RuNi₂Ag (R-3m, rhombohedral); PET-OMat-S (machine-learned potential); B0: 174 GPa
Ba2ZrTiSe6 (Fm-3m); PBEsol; B0: 66 GPa
hcp Li (P63/mmc); PBEsol; B0: 14 GPa; vs experiment: Li (cubic, Im-3m): bulk modulus 12.13 GPa (298 K)
Ti₄InC₂Se (P-6m2, hexagonal); SevenNet-l3i5 (machine-learned potential); B0: 140 GPa
La3Fe6SiGe2 (C2/m); PET-OMat-S (machine-learned potential); B0: 91 GPa
Ba2PdAuP2 (P-6m2); rev-vdW-DF2; B0: 66 GPa
HfPtSn₂S₈ (C2/m, monoclinic); PBEsol; B0: 41 GPa
Al₃TiRh₄ (P4/mmm, tetragonal); PET-OMat-S (machine-learned potential); B0: 189 GPa
Au5In (C2/m); PBEsol; B0: 152 GPa
Cs2KAlH6 (Fm-3m); LDA; B0: 28 GPa
ZrWIr₆ (P-6m2, hexagonal); PET-OMat-S (machine-learned potential); B0: 299 GPa
Al₂Ir (Pmmm, orthorhombic); r²SCAN; B0: 184 GPa